Simulation summary

rock salt MgSe (space group Fm-3m, #225), +1.8% shear deformation between [110] and [001] by DFT-PBEsol → Tr(κL)/3 at 300 K 11.14 W/mK, direction-averaged lattice contribution to the thermal conductivity at 300 K with every element isotopically pure 11.47 W/mK
AgMn3Ca2Ge4 (space group C222, #21) by DFT (LDA) (remark: doubtful: it includes the strain energy of another functional's geometry) → ΔE_mix vs. I4/mmm CaAg2Ge2 and I4/mmm CaMn2Ge2 10.54 meV per atom